* amorphous InGaZnO4, Zn atom (bonded to 5 O; 2.68 Å from the defect) at interstitial H (charge -1; as H on metal; nearest metals In at 2.1 Å, In at 2.1 Å, Zn at 2.7 Å, Ga at 2.7 Å and In at 2.7 Å): DFT-r2SCAN (remark: not checked against measurements; a learned potential made the glass; usually not the lowest form at this charge; without the cell's charged background, about 0.2 eV higher per unit of positive charge; with the core hole its sign may differ) initial-state Zn 1s core-level binding energy shift relative to the Zn average in the defect-free film -0.19 eV, Zn 1s binding energy shift in the initial-state approximation, relative to the same atom without the defect -0.03 eV